First-principles data

[HISS] Hf₃ZrCN₃ in Pmm2 (remark: doubtful: the k-mesh, or the interpolation on it, may be too coarse): density of states within about 0.2 eV of the Fermi level = 0.228 states/eV per atom
[hybrid DFT (HSE06)] ZrWGeSi₃ in P4mm: density of states within about 0.2 eV of the Fermi level = 0.216 states/eV per atom
[r²SCAN+rVV10] tricopper silicide in I4/mmm: density of states within about 0.2 eV of the Fermi level = 0.222 states/eV per atom, mean Fermi velocity = 9.461 10⁵ m/s
[vdW-DF3-opt1] PbGe in P3m1: density of states within about 0.2 eV of the Fermi level = 0.440 states/eV per atom